Formula  Case  Functional  Remark  Molecular adsorption energy (negative if bound) [eV]
amorphous Al2O3 surface with an OH density of 7.2 nm⁻²  methanesulfonic acid adsorbed, slab cell with a surface area of 1.11 nm²  ωB97M-V//r²SCAN+rVV10  not checked against measurements; one patch of a glass that a learned potential made; the slab has a lower form  -1.41
amorphous Si3N4 with 4.3×10¹⁴ cm⁻² NH2 and 4.3×10¹⁴ cm⁻² NH  (dimethylamino)dimethyl(octyl)silane adsorbed, slab cell with a surface area of 2.33 nm²  ωB97M-V//r²SCAN+rVV10  not checked against measurements; one patch of a glass that a learned potential made; the slab has a lower form  -1.22
Ru(0001) (clean surface)  AlCl3 adsorbed on a full inhibitor layer of butanethiol (bound by BuSH → C4H9S* + ½ H2; 5.7 per nm²), slab cell with a surface area of 1.57 nm²  rev-vdW-DF2//r²SCAN+rVV10  not checked against measurements  -0.39
methylated a-SiO2 (SiOCH model) with 2.8 Si-CH3 and 1.4 OH per nm²  butylphosphonic acid adsorbed, slab cell with a surface area of 1.45 nm²  ωB97M-V//r²SCAN+rVV10  not checked against measurements; one patch of a glass that a learned potential made; the slab may have a lower form  -1.29
Cu(111) (clean surface)  tricarbonyl(2,3-dimethylbutadiene)ruthenium adsorbed on a full inhibitor layer of acetylacetone (enol) (bound by Hacac → C5H7O2* + ½ H2; 2.7 per nm²), slab cell with a surface area of 1.48 nm²  optB88-vdW//r²SCAN+rVV10  not checked against measurements; the inhibitors move aside, over an unknown barrier  -0.67
bare W(110)  diethyl disulfide adsorbed, 1.13 nm² cell  rev-vdW-DF2//r²SCAN+rVV10  this method missed its lab check on desorption; a lower, reacted state exists  -2.17
amorphous HfO2 surface with an OH density of 6.7 nm⁻²  bis(cyclopentadienyl)dimethylhafnium adsorbed on a full inhibitor layer of (dimethylamino)trimethylsilane (bound by SiMe3(NMe2) + H* → SiC3H9* + C2H7N; 2.5 per nm²), less one molecule per cell,, slab cell with a surface area of 1.19 nm²  ωB97M-V//r²SCAN+rVV10  not checked against measurements; one patch of a glass that a learned potential made  -1.25
bare TiN(100) slab  MoCl5 adsorbed on a full inhibitor layer of acetic acid (bound by AcOH → C2H3O2* + ½ H2; 5.6 per nm²), less one molecule per cell,, slab cell with a surface area of 1.78 nm²  optB88-vdW//r²SCAN+rVV10  not checked against measurements  -3.20
Mo(110) (clean surface)  bis(cyclopentadienyl)dihydridomolybdenum adsorbed on a full inhibitor layer of acetylacetone (enol) (bound by Hacac → C5H7O2* + ½ H2; 3.3 per nm²), slab cell with a surface area of 1.54 nm²  r²SCAN+rVV10  not checked against measurements  -0.61